| Formula | Space group | Case | Method | Remark | Result |
|---|---|---|---|---|---|
| AgCu2BiF8 | I-4 | neutral F vacancy (site 1 of 2), 24-atom cell | PBEsol | - | net spin moment of the cell 3 μB; largest spin moment on one atom 0.571 μB |
| Br2 Cd1 I2 Pb1 | C2/m, #12 | isolated sheet, 3-layer stack | r2SCAN+rVV10 | - | ionization energy 6.70 eV |
| Sc1 Se3 Si1 | R-3, #148 | - | HSE06+D3(BJ) | - | computed smallest direct gap 2.155 eV; hole mass (harmonic mean over directions) 1.881 m_e |
| Sn5GeSe6 | C2/m | - | HSE12s | - | computed band gap 0.00 eV |
| Ni2 Rh1 Ta1 | P4/mmm, #123 | - | r2SCAN+rVV10 | - | density of states within about 0.4 eV of the Fermi level 0.444 states/eV per atom |
| Ga4 S1 Se3 | Pmn2_1, #31 | neutral vacancy on the Ga sublattice (V_{Ga}) (site 4 of 4), 32-site supercell | DD-PBE0 | - | computed gap between filled and empty levels 0.000 eV |
| Ge1 Te3 Ti1 | - | isolated sheet | optB86b-vdW | - | density of states within about 0.4 eV of the Fermi level 0.657 states/eV per atom; spin polarisation near the Fermi level 38.28 %; largest spin moment on one atom 0.433 μB |
| (100) Ag2 Ba1 S2 Si1 Te2 surface | C2, #5 | film thickness 10.7 Å | HSE06 | - | ionization energy 5.80 eV |
| C9 Ge5 Si2 | Pm, #6 | - | GFN1-xTB (tight binding) | - | density of states within about 0.4 eV of the Fermi level 0.217 states/eV per atom |
| Li1 Pb1 Yb1 | P-6m2, #187 | - | HSE06 | - | computed band gap 0.00 eV |
| Co1 Cu3 | P-6m2, #187 | - | MACE-MPA-0 (machine-learned potential) | without LO-TO splitting | highest zone-center phonon frequency 237 cm-1 |
| S3 Se2 Te1 W3 | Cm, #8 | - | PET-OMat-S+D3(BJ) (machine-learned potential) | - | bulk modulus 51 GPa |
| Cu4 Mg1 Ti1 | P4/mmm, #123 | neutral vacancy on the Cu sublattice (V_{Cu}) (14-fold site), 24-site supercell | r²SCAN | - | density of states within about 0.4 eV of the Fermi level 0.489 states/eV per atom; spin polarisation near the Fermi level 13.70 %; largest spin moment on one atom 0.585 μB |
| Ge3Si | P3m1 | Bi substituting for Si (site 1 of 4), 1 in 12 | r²SCAN | - | lattice constant a 3.989 Å; lattice constant c 26.06 Å; mean distance from the doped site to its 4 nearest neighbours 2.714 Å; change in volume per atom 1.841 % |
| (100) As2 Cu1 Lu1 surface | P4/nmm, #129 | film thickness 9.5 Å | MACE-MPA-0 (machine-learned potential) | - | surface energy 0.99 J/m2 |
| scheelite-type LuVO4 | I4_1/a, #88 | Dy on the Lu site (Dy_{Lu}), with 25% dysprosium | PBEsol | - | net spin moment of the cell 5 μB; largest spin moment on one atom 4.873 μB |